{"formula": "Fe4CoPt2Ni", "sg": "R3m", "xc": "MACE-MPA-0 (machine-learned potential)", "softest optical mode frequency at q = 0 (negative if unstable) [1/cm]": 58.01}
{"formula": "SnHgSeTe", "sg": "Pm", "xc": "r²SCAN", "average DOS within approximately ±0.2 eV of the Fermi level [states/eV per atom]": 0.385}